HSE06-D3(BJ)//r²SCAN+rVV10 predicts that the ligand transfer O* + SO2Cl2 → O-SO2Cl* + Cl*, which hands Cl to a top Sc atom (originally bonded to 5 O) on bare (111) facet of bixbyite-structured Sc2O3 (A = 1.67 nm² per surface cell) (remark: not checked against measurements; the ligand ends on another atom) has a reaction energy relative to the separated reactants of -3.53 eV and a ΔE (separated reactants → product, best site) of -3.82 eV. optB88-vdW//rev-vdW-DF2 predicts that Al(C2H5)Cl2(ads) → Al(C2H5)Cl(ads) + Cl(ads) on Al-terminated NiAl(100) (remark: this method puts whole depositions too far uphill) has a reaction energy for separately adsorbed reactants and products of 0.05 eV. r²SCAN+rVV10//rev-vdW-DF2 gives the surface reaction TaF5(a) → TaF4(a) + F(a) on the Si termination of TaSi2(10-12) in the presence of 15.7 preadsorbed Si atoms per nm² (lateral cell area: 1.53 nm²) (remark: this method puts whole depositions too far uphill; the surface itself rearranges; the layer rearranges into a lower form than its reference; an adsorbed state may be short-lived; the layer has a lower arrangement that the search missed; the layer is metastable) a reaction energy for separately adsorbed reactants and products of 0.04 eV. RPBE//r²SCAN+rVV10 gives the etch step *RuF4 + *F → RuF5(g) (the Ru is an adatom, and takes F from the terrace) on Ru(10-10) with 1.1 F per nm² on its terrace (0.92 nm² cell) (remark: not checked against measurements; its electronic state is in doubt; other bonds change too; r2SCAN+rVV10's magnetism here may be an artefact) a ΔE_rxn before desorption of the products of 0.04 eV.